Task: estimate the r²SCAN result for Nb5Ge2B (I4/mcm, tetragonal).
Answer: ρ_calc 8.29 g/cc, energy above the lowest-energy combination of other phases 71 meV atom⁻¹, atomization energy per atom 6.31 eV/atom and density of states at the Fermi level 0.46 per eV per atom

Task: estimate the r²SCAN+rVV10, from the optical spectrum result for AgRbClF2 (I4/mcm, tetragonal).
Answer: Drude plasma frequency 2.41 eV

Task: estimate the r²SCAN result for VCrNaO6 (P3, trigonal).
Answer: magnetic moment per atom 0.0 μB/atom

Q: What does r²SCAN+rVV10 give for Zn2SeCl2 (C2)?
A: The ρ_calc is 3.82 g/cc, the energy above the lowest-energy combination of other phases is 13 meV atom⁻¹ and the atomization energy per atom is 2.91 eV/atom.